{"compound": "a-InGaZnO₄ at a low density of 4.75 g/cm³", "system": "O atom (neighbours In at 2.07 Å (which has 5 O), In at 2.09 Å (4 O), In at 2.17 Å (5 O); 2.3 Å from the defect) at an O vacancy (charge +1; the missing O was bonded to 3 In; nearest metals In at 1.8 Å, In at 2.0 Å, In at 2.2 Å, Zn at 3.2 Å and Zn at 3.4 Å)", "method": "r2SCAN", "remark": "not checked against measurements; a learned potential made the glass; this form is never the stable one in HSE06", "contact hyperfine parameter for O-17 [MHz]": -44.6, "smallest-magnitude principal value of the ¹⁷O hyperfine tensor [MHz]": -29.2, "intermediate-magnitude principal component of the oxygen-17 hyperfine interaction [MHz]": -29.7, "¹⁷O hyperfine principal value (largest in magnitude) [MHz]": -74.9}